Formula & Space group & System & Functional & Remark & Result \\
\hline
Mg$_2$HgZn$_3$O$_6$ & P3m1 & - & r2SCAN meta-GGA & - & enthalpy of formation -1.8 eV/atom \\
Ba2Al3Si & P-6m2 & on the lattice of Ba2Ga3Si & HISS+SOC & - & theoretical energy gap 0.0 eV \\
KSrRhF6 & P312 & +1.5% biaxial strain in the (11-20) plane, other dimensions held & HSE06 hybrid DFT & - & theoretical E$_g$ (direct) 4.497 eV \\
SrSc$_3$Zn$_2$ & P4/mmm & - & HSE06 hybrid DFT & doubtful: it includes the strain energy of another functional's geometry & enthalpy of formation -0.1 eV/atom \\
Sc6CoRu3Ni2 & I4mm & - & r2SCAN meta-GGA & doubtful: a missing or small moment may come from starting with too little spin, or none & mean atomic volume 16 Å3/atom \\
Zn$_2$STe & P3m1 & +1% [11$\bar{2}$0] uniaxial strain & HSE06 hybrid DFT & without LO-TO splitting & highest-frequency Γ mode without LO–TO splitting 324 cm^-1 \\
TaTiPd$_2$ & P4mm & - & HSE06 hybrid DFT & - & DOS near E$_F$ (about ±0.2 eV) 0.352 states/eV per atom; ⟨v$_F$⟩ 4.860 10⁵ m/s \\
In7P2AsSb4 & R3m & - & r2SCAN0 & - & theoretical energy gap 0.6 eV \\
KNa$_2$TlBr$_2$Cl$_2$ & P2/m & - & PET-OMat-S+D3(BJ) (machine-learned potential) & - & K$_0$ 21 GPa \\
Be3ZnS2Se2 & R3m & -3% biaxial strain in the (0001) plane & r2SCAN meta-GGA & - & min. optical phonon freq. at Γ (imag. as negative) 60.83 cm^-1; mean high-frequency relative permittivity 5.546; directionally averaged long-wavelength refractive index 2.355; refractive index difference n$_e$ − n$_o$ 0.052 \\
B4P2AsSb & Pmm2 & at 20 GPa & HSE06 hybrid DFT & - & theoretical energy gap 1.2 eV \\
NiAuAl$_2$ & R3m & - & DFT-LDA & - & DOS near E$_F$ (about ±0.2 eV) 0.482 states/eV per atom; ⟨v$_F$⟩ 5.326 10⁵ m/s \\